DFT results

crystal	system	theory	remark	ns(defect) − ns(no defect) within the same atom's sphere
a-InGaZnO₄ at a low density of 5.24 g/cm³	Ga atom (with a share of the trapped electrons; neighbours O at 1.92, 2.01 and 2.09 Å; nearest metal Zn at 2.44 Å; 1.55 Å from the defect) at an O vacancy (charge 0; the missing O was bonded to 2 Ga and 1 Zn; nearest metals Zn at 1.5 Å, Ga at 1.5 Å, Ga at 2.6 Å, In at 3.3 Å and In at 3.8 Å)	DFT (r2SCAN)	a learned potential made the glass; includes a lasting rearrangement of the glass	0.24